Computed values

Formula  Space group  Method  Remark  Result
Cu9Ta16O48  Fmmm  r2SCAN  the magnetic order is undecided  largest atomic moment 0.64 μB; magnetisation 0.10 T; size of the spin polarisation at Fermi level 100 %; lead of parallel spins over the best other order 2 meV per magnetic atom
Mn4N3  I4/mmm  r2SCAN  -  largest atomic moment 3.33 μB; magnetisation 0.13 T; size of the spin polarisation at Fermi level 47 %; lead of parallel spins over the best other order -198 meV per magnetic atom
Hf2NbFe  P3m1  r2SCAN  the magnetic order is undecided  largest atomic moment 2.49 μB; magnetisation 0.28 T; size of the spin polarisation at Fermi level 1 %; lead of parallel spins over the best other order 0.0 meV per magnetic atom
Co3Cd4Sn3  Im-3m  r2SCAN  -  largest atomic moment 1.45 μB; magnetisation 0.04 T; size of the spin polarisation at Fermi level 2 %; lead of parallel spins over the best other order -23.7 meV per magnetic atom
V2AuGe  I4/mmm  r2SCAN  -  largest atomic moment 1.78 μB; magnetisation 0.00 T; size of the spin polarisation at Fermi level 0.00 %; lead of parallel spins over the best other order -166 meV per magnetic atom
Y2Mn2O5  Pnnm  r²SCAN+U  -  largest atomic moment 4.08 μB; magnetisation 0.00 T; lead of parallel spins over the best other order -49 meV per magnetic atom
A15 Nb3Cr  -  r2SCAN  -  largest atomic moment 2.72 μB; magnetisation 0.32 T; size of the spin polarisation at Fermi level 33 %; lead of parallel spins over the best other order 34 meV per magnetic atom
Hf3V8Cr  P-4m2  r2SCAN  -  largest atomic moment 3.23 μB; magnetisation 0.00 T; size of the spin polarisation at Fermi level 0.00 %; lead of parallel spins over the best other order -7 meV per magnetic atom
Sr3YRuO6  R-3c  r2SCAN  the magnetic order is undecided  largest atomic moment 0.63 μB; magnetisation 0.07 T; lead of parallel spins over the best other order 1 meV per magnetic atom
Lu2RuO6  P-1  r2SCAN  -  largest atomic moment 0.79 μB; magnetisation 0.00 T; lead of parallel spins over the best other order -102 meV per magnetic atom
La2FeS4  Pbam  r²SCAN+rVV10  -  largest atomic moment 3.42 μB; magnetisation 0.00 T; lead of parallel spins over the best other order -123 meV per magnetic atom
Ba2MnTaO6  I4/mmm  r²SCAN+U  -  largest atomic moment 3.34 μB; magnetisation 0.00 T; lead of parallel spins over the best other order -9 meV per magnetic atom